First-principles data

| crystal | space group | case | functional | remark | result |
|---|---|---|---|---|---|
| ε-TiO | - | +1.5% equibiaxial strain in (0001) | GFN1-xTB (tight binding) | - | density of states within about 0.2 eV of the Fermi level 0.958 states/eV per atom; energy relative to the unstrained cell 5.585 meV/atom; mean in-plane stress, positive in tension 5.161 GPa |
| YAg2Ga2 | I4/mmm, No. 139 | - | SCAN+rVV10 | - | density of states within about 0.2 eV of the Fermi level 0.488 states/eV per atom |
| Cu3In2Sn3 | R-3m | on the lattice of Ag3In2Sn3 | HISS | doubtful: it relaxed to a cell whose proportions differ from the given one's by over 8% | density of states within about 0.2 eV of the Fermi level 0.295 states/eV per atom |
| HfTe | P-6m2, No. 187 | - | OFR2 | - | density of states within about 0.2 eV of the Fermi level 0.121 states/eV per atom |